TiAg2Cu3Al4 (Cm), neutral Ag vacancy (11-fold site), 30-atom cell, from the pure elements by DFT (PBEsol) → energy of formation 0.64 eV
Ag1 Ho1 Te2 (#113), (001)-oriented surface, 9.3 Å film by DFT (PBEsol) → workfunction 5.09 eV
C2 P2 Ti1 V3 (#156) by DFT (PBEsol) → DOS within ~0.2 eV of E_F 0.356 states/eV per atom, Hill shear modulus 160.0 GPa, polycrystalline Young's modulus (Hill) 390.5 GPa, elastic modulus C11 390.3 GPa, elastic modulus C12 118.5 GPa, elastic modulus C13 168.1 GPa
NbRh8 (I4/mmm), (110) surface, 11.4 Å film by HSE06 hybrid DFT → calculated E_g 0.00 eV
ordered In₀.₅Ga₀.₅Se₀.₅Te₀.₅ (#156), isolated sheet, 1 layer by r2SCAN+D3(BJ)-ATM → cleavage energy 0.22 J m⁻²
Au1 Ge2 Zr1 (#129), (100)-oriented surface, 13.6 Å film by HSE06 hybrid DFT (remark: doubtful: it includes the strain energy of another functional's geometry) → specific surface energy 1.46 J m⁻²
Cs2 Pb2 S1 Te2 (#12), neutral Cs monovacancy (VCs), 28-atom cell, from the pure elements by DFT-LDA (remark: doubtful: it includes the strain energy of another functional's geometry) → energy of formation 2.84 eV
Ba1 Mg1 O6 Zr2 (#121) by rigid-ion Morse (force field) (remark: doubtful: the cell and its end members may not have kept one structure) → mixing energy relative to BaZrO₃ and MgZrO₃ in the I4/mcm structure 15.45 meV per atom
Ag3 Cu3 Ti4 (#38) by DFT (PBEsol) (remark: not the ground state; doubtful: the cell and its end members may not have kept one structure) → mixing energy relative to Ti₂Cu₃ and Ti₂Ag₃ in the I4/mmm structure 49.55 meV per atom
Al3 Cu1 Ge2 Y3 (#189), (101̄0)-oriented surface, 18.1 Å film by r2SCAN-L → DOS within ~0.2 eV of E_F 0.406 states/eV per atom
Nb1 Ru2 Ta2 W1 (#65), (100)-oriented surface, 4.4 Å film by r2SCAN meta-GGA → specific surface energy 2.57 J m⁻²
ordered CsUHf₀.₅Ti₀.₅Te₅ (#10) by HSE06 hybrid DFT (remark: doubtful: it includes the strain energy of another functional's geometry) → heat of formation -1.07 eV/atom